Calculated properties

With r2SCAN+rVV10, we obtain for a free-standing (001) film of 6 cation layers cut from polar orthorhombic (Pca21) HfO2 (polar axis c, 1×2 cell, with 2 × (OH⁻ added on the positive face and H⁺ added on the negative face), doped with 1 N for O and 1 F for O per 52 Å² cell, dopants in the outermost cation layer at the polarization's negative face) (remark: not checked against measurements) a mean number of cations bound to NH2 of 2, a mean bond length of NH2 of 2.29 Å, a mean Bader charge of NH2 of -0.59 e, a mean number of cations bound to F of 1, a mean F bond distance of 2.000 Å and an average Bader charge of F of -0.78 e.